Simulation summary

DFT-PBEsol predicts that AlGaNP (P3m1, trigonal) (ε_biax = +2% in the (0001) plane, all other strains zero) has an energy difference ΔE with respect to the unstrained lattice of 9.954 meV per atom and a mean in-plane stress σ_∥ (positive = tensile) of 5.131 GPa. MACE-MPA-0 (machine-learned potential) gives Ga5AlN6 (P3m1) (+1.2% biaxial strain in the (0001) plane) an energy difference ΔE with respect to the unstrained lattice of 4.038 meV per atom and a mean in-plane stress σ_∥ (positive = tensile) of 4.610 GPa. PET-OMAD-S (machine-learned potential) gives MgZnO2 (P-6m2) (-0.8% uniaxial strain along [0001]) an energy difference ΔE with respect to the unstrained lattice of 0.369 meV per atom and a uniaxial stress σ (positive in tension) of -1.353 GPa. DFT-PBEsol gives IrCo3GeSi3 (R3) (+1% uniaxial strain along [11-20]) an energy difference ΔE with respect to the unstrained lattice of 0.892 meV per atom and a uniaxial stress σ (positive in tension) of 2.462 GPa. AM05 predicts that C₄PbSi₃ (P3m1, trigonal) (uniaxial strain ε = -0.75% along [112̄0]) has an energy difference ΔE with respect to the unstrained lattice of 0.749 meV per atom and a uniaxial stress σ (positive in tension) of -2.621 GPa. DFT-PBEsol predicts that GaIn₄P₃Sb₂ (R3m, rhombohedral) (under biaxial strain of -4.5% in the (112̄0) plane) has an energy difference ΔE with respect to the unstrained lattice of 36.99 meV per atom and a mean in-plane stress σ_∥ (positive = tensile) of -4.644 GPa. DFT-PBE gives HfZrGe2O8 (I-4) (-1.5% uniaxial strain along [110], other dimensions held) an energy difference ΔE with respect to the unstrained lattice of 3.117 meV per atom and a uniaxial stress σ (positive in tension) of -5.788 GPa. PET-MAD-S 1.6 (machine-learned potential) predicts that MgCd4ZnS6 (P3m1) (+2.4% biaxial strain in the (10-10) plane) has an energy difference ΔE with respect to the unstrained lattice of 7.435 meV per atom and a mean in-plane stress σ_∥ (positive = tensile) of 2.067 GPa. MACE-MPA-0 (machine-learned potential) gives CrGaGeMn₅ (Amm2, orthorhombic) ([001]–[010] shear strain: +3.6%) (remark: doubtful: it relaxed to a cell whose proportions differ from the given one's by over 8%) an energy difference ΔE with respect to the unstrained lattice of 4.995 meV per atom and a stress in shear of 3.579 GPa. MACE-MPA-0 (machine-learned potential) gives O₃RuTi (R3c, rhombohedral) (ε_biax = -3% in the (0001) plane, all other strains zero) an energy difference ΔE with respect to the unstrained lattice of 30.03 meV per atom and a mean in-plane stress σ_∥ (positive = tensile) of -16.98 GPa. DFT-PBE predicts that Ge₂MoSi₂W (Amm2, orthorhombic) (under biaxial strain of +1% in the (001) plane) has an energy difference ΔE with respect to the unstrained lattice of 3.715 meV per atom and a mean in-plane stress σ_∥ (positive = tensile) of 4.136 GPa. MACE-MPA-0 (machine-learned potential) predicts that GePb₄SeTe₄ (R3m, rhombohedral) (under biaxial strain of +0.8% in the (0001) plane) has an energy difference ΔE with respect to the unstrained lattice of 0.685 meV per atom and a mean in-plane stress σ_∥ (positive = tensile) of 0.412 GPa. DFT (LDA) gives MoS₂Se₂W (P6̄m2, hexagonal) (+2% [11̄00] uniaxial strain, lateral dimensions fixed) an energy difference ΔE with respect to the unstrained lattice of 4.981 meV per atom and a uniaxial stress σ (positive in tension) of 4.272 GPa. SevenNet-l3i5 (machine-learned potential) gives Sc3InAl2N6 (Cm) (+1.5% biaxial strain in the (001) plane, other dimensions held) an energy difference ΔE with respect to the unstrained lattice of 6.925 meV per atom and a mean in-plane stress σ_∥ (positive = tensile) of 6.660 GPa. GFN1-xTB (tight binding) predicts that cubic gallium monoarsenide (under biaxial strain of -1.5% in the (001) plane) has an energy difference ΔE with respect to the unstrained lattice of 2.902 meV per atom and a mean in-plane stress σ_∥ (positive = tensile) of -1.324 GPa. DFT-PBE gives ordered Ga₁.₅Al₀.₅O₃ (Cm, monoclinic) (+1.6% [010] uniaxial strain, lateral dimensions fixed) an energy difference ΔE with respect to the unstrained lattice of 2.428 meV per atom and a uniaxial stress σ (positive in tension) of 4.943 GPa. PET-OMAD-S (machine-learned potential) predicts that AlAs₆Ga₅ (P3m1, trigonal) (uniaxial strain ε = -1.6% along [11̄00]) has an energy difference ΔE with respect to the unstrained lattice of 1.743 meV per atom and a uniaxial stress σ (positive in tension) of -1.550 GPa. DFT-PBEsol predicts that Ag₂AlGaS₄ (I4̄, tetragonal) (ε_biax = +2.4% in the (001) plane, all other strains zero) has an energy difference ΔE with respect to the unstrained lattice of 11.24 meV per atom and a mean in-plane stress σ_∥ (positive = tensile) of 3.408 GPa. rigid-ion Morse (force field) gives Cr₄MgNiO₈ (F4̄3m, cubic) (under biaxial strain of +3.6% in the (111) plane) an energy difference ΔE with respect to the unstrained lattice of 26.76 meV per atom and a mean in-plane stress σ_∥ (positive = tensile) of 10.82 GPa. CHGNet 0.3.0 (machine-learned potential) gives Al₂C₂TaZr₃ (P3m1, trigonal) (+1.5% [0001] uniaxial strain, lateral dimensions fixed) an energy difference ΔE with respect to the unstrained lattice of 1.829 meV per atom and a uniaxial stress σ (positive in tension) of 2.127 GPa. DFT-PBEsol gives rhombohedral elemental antimony (+1% [112̄0] uniaxial strain, lateral dimensions fixed) an energy difference ΔE with respect to the unstrained lattice of 0.571 meV per atom and a uniaxial stress σ (positive in tension) of 0.968 GPa. PET-OMAD-S+D3(BJ) (machine-learned potential) gives Ga7AlP3As5 (Cm) (-1.6% biaxial strain in the (001) plane) an energy difference ΔE with respect to the unstrained lattice of 4.285 meV per atom and a mean in-plane stress σ_∥ (positive = tensile) of -2.094 GPa. DFT-PBE predicts that HfO₆Pb₂Ti (Pmm2, orthorhombic) (under biaxial strain of +0.5% in the (001) plane) has an energy difference ΔE with respect to the unstrained lattice of 0.397 meV per atom and a mean in-plane stress σ_∥ (positive = tensile) of 0.908 GPa. PET-OMAD-S (machine-learned potential) gives As₃GaIn₂ (I4̄m2, tetragonal) (ε_biax = +3% in the (001) plane, all other strains zero) an energy difference ΔE with respect to the unstrained lattice of 16.46 meV per atom and a mean in-plane stress σ_∥ (positive = tensile) of 3.170 GPa. PET-OMat-S (machine-learned potential) predicts that HfO₄Sn (Cmmm, orthorhombic) (+1% [001] uniaxial strain, lateral dimensions fixed) has an energy difference ΔE with respect to the unstrained lattice of 1.607 meV per atom and a uniaxial stress σ (positive in tension) of 4.028 GPa. PBE+D3(BJ) predicts that BiIn₅Sb₄ (R3m, rhombohedral) (ε_biax = +2.4% in the (0001) plane, all other strains zero) has an energy difference ΔE with respect to the unstrained lattice of 12.25 meV per atom and a mean in-plane stress σ_∥ (positive = tensile) of 2.075 GPa. DFT-PBEsol gives nickel digermanide (NiGe₂) (Cmce, orthorhombic) (under biaxial strain of -1% in the (001) plane) (remark: doubtful) an energy difference ΔE with respect to the unstrained lattice of 2.488 meV per atom. MACE-MPA-0+D3(BJ) (machine-learned potential) gives SnGeO4 (Pmn21) (+0.5% uniaxial strain along [100]) an energy difference ΔE with respect to the unstrained lattice of 0.226 meV per atom and a uniaxial stress σ (positive in tension) of 1.374 GPa. MACE-MPA-0 (machine-learned potential) gives a freestanding sheet of boron nitride (BN) (biaxial strain ε_∥ = -0.75%) an energy difference ΔE with respect to the unstrained lattice of 2.574 meV per atom and an avg. in-plane σ_2D (tension > 0) of -2.060 N/m. DFT-PBEsol gives MoO₉W₂ (Cmmm, orthorhombic) ([001]–[100] shear strain: +1.12%) an energy difference ΔE with respect to the unstrained lattice of 0.316 meV per atom and a stress in shear of 0.670 GPa. DFT (LDA) predicts that CdMg₆Se₈Zn (Cmmm, orthorhombic) (under biaxial strain of +0.5% in the (100) plane) has an energy difference ΔE with respect to the unstrained lattice of 0.380 meV per atom and a mean in-plane stress σ_∥ (positive = tensile) of 0.709 GPa. MACE-MPA-0+D3(BJ) (machine-learned potential) gives caustic soda (NaOH) (Pbcm, orthorhombic) (under biaxial strain of +0.75% in the (010) plane) (remark: doubtful: it relaxed to a cell whose proportions differ from the given one's by over 8%) an energy difference ΔE with respect to the unstrained lattice of 0.244 meV per atom and a mean in-plane stress σ_∥ (positive = tensile) of 0.530 GPa.